Simulation summary

Crystal & System & Functional & Remark & Result \\
\hline
CoSi₂(111) without adsorbates, its outer trilayer consisting of one Co plane between two Si planes & - & PBEsol ΔSCF on r2SCAN+rVV10 geometries & its lab check passed, but had no case like this; its calibration, in a metal, may not carry over & Co 2p3/2 core-electron binding energy (CEBE) in the bulk interior, with respect to E_F and calibrated to a single experimental line 778.59 eV \\
pristine Co(0001) & surface Co atom (bonded to H and 9 Co, and to C of the adsorbate; 0.1 Å above the adsorbate-free surface's top heavy atom) beside reacted RuCp2 (split into C10H9Ru (on Co) and H (on Co)), coverage 1.19 per nm² & RPBE ΔSCF on r2SCAN+rVV10 geometries & its lab check passed, but had no case like this; its calibration, in a metal, may not carry over; other products may be lower; about the mean of a spin-split line & Co 2p3/2 core-level binding energy relative to E_F (calibrated against one experimental peak) 778.09 eV \\